Computed values

## Mn3Fe4 (No. 160), (11-20) face, 6.1 Å film
DFT (r2SCAN) results
remark: not the ground state
work function Φ: 3.7 eV

## Fe2Co3Ni2, thin (100)-oriented layer, about 8 Å thick (on the ordered crystal's own axes), with Mn for the outermost Fe
DFT-PBEsol results
work function Φ: 4.1 eV

## Co3PdNi2 (No. 187), (11-20) face, 5.1 Å film
DFT-PBEsol results
work function Φ: 4.6 eV

## BaRhPdSb2, (100) film, about 9 Å thick (on the ordered crystal's own axes), with Co for the outermost Rh
DFT-PBEsol results
work function Φ: 3.8 eV

## PtIn5 (No. 140), (100) face, 10.5 Å film
hybrid DFT (HSE06) results
work function Φ: 4.0 eV

## Co2PtNi (No. 139), (100) face, 3.6 Å film
DFT (r2SCAN) results
work function Φ: 4.9 eV

## heazlewoodite-type Ni3Se2, (10-10) face, 8.6 Å film
DFT (r2SCAN) results
work function Φ: 5.0 eV

## LaH2Cl, neutral lanthanum vacancy defect (VLa) in a sheet, 72-atom cell
DFT-PBEsol results
remark: doubtful: the cell's symmetry or starting geometry may have kept it from a lower structure
work function Φ: 5.2 eV

## Hf4In2BN (No. 164), (10-10) face, 8.6 Å film
HISS results
work function Φ: 3.9 eV

## KAgF5, (100) film, about 13 Å thick (on the ordered crystal's own axes), with Cl for the outermost F
hybrid DFT (HSE06) results
work function Φ: 8.7 eV

## PdTeI2, sulfur-on-iodine substitution (SI) (2-fold site) in a sheet, 6.25% S
DFT-PBEsol results
remark: doubtful
work function Φ: 5.8 eV

## Ir3Se2Te4 (C2/m), (100) surface, 9.7 Å film
N12 results
work function Φ: 4.4 eV

## Pt4Pd3 (Immm), (010) surface, 9.8 Å film
hybrid DFT (HSE06) results
work function Φ: 5.5 eV

## Y2ZrSb3 (No. 139), (001) face, 9.0 Å film
DFT (LDA) results
work function Φ: 3.6 eV

## AgSO4 (No. 82), (100) face, 11.7 Å film
MS-PBEl results
work function Φ: 7.2 eV

## Pd2NiAu (No. 123), (110) face, 7.9 Å film
HSE12 results
remark: doubtful: the cells may be in different spin or electronic states, so their differences needn't come from the stated change
work function Φ: 4.8 eV

## PdAgZn2 (Fm-3m), (110) surface, 10.8 Å film
HISS results
work function Φ: 4.6 eV

## Mg4La2PtAg (No. 38), (010) face, 11.0 Å film
DFT (r2SCAN) results
work function Φ: 3.2 eV

## MgPd3P, thin (010)-oriented layer, about 8 Å thick (on the ordered crystal's own axes)
HISS+SOC results
work function Φ: 4.6 eV

## Zn2InSb2 (No. 164), (10-11) face, 13.4 Å film
HSEsol results
work function Φ: 4.4 eV

## YRh2Ga2, thin (100)-oriented layer, about 8 Å thick (on the ordered crystal's own axes), with Al for the outermost Ga
DFT-PBEsol results
work function Φ: 4.0 eV

## HfNbSn (No. 139), (001) face, 22.7 Å film
rev-vdW-DF2 results
work function Φ: 4.0 eV

## NiCu5 (No. 38), (010) face, 5.0 Å film
hybrid DFT (HSE06) results
work function Φ: 4.1 eV

## CaCu3 (R-3m), (11-20) surface, 4.1 Å film
DFT-PBEsol results
work function Φ: 4.0 eV

## SnGeSe3 (No. 162), 2D sheet, 2 layers
r2SCAN+rVV10 results
work function Φ: 5.2 eV

## CuPSe (Pnma), (001) surface, 10.7 Å film
DFT-PBEsol results
work function Φ: 5.1 eV

## AuAl2, thin (311)-oriented layer, about 13 Å thick, with In for the outermost Al
HISS+SOC results
work function Φ: 4.6 eV

## Ni2AuSn4 (No. 166), (10-11) face, 10.9 Å film
hybrid DFT (HSE06) results
work function Φ: 4.4 eV

## Ti5NbCo4 (No. 123), (110) face, 6.3 Å film
optB88-vdW results
work function Φ: 3.8 eV

## La2NiSb (No. 62), (010) face, 6.7 Å film
hybrid DFT (HSE06) results
work function Φ: 3.1 eV

## Sc4RhGa3 (P4/mmm), (110) surface, 7.0 Å film
r2SCAN+SOC results
work function Φ: 4.0 eV

## Sc4CoCu3 (P4/mmm), (110) surface, 4.5 Å film
hybrid DFT (HSE06) results
work function Φ: 3.5 eV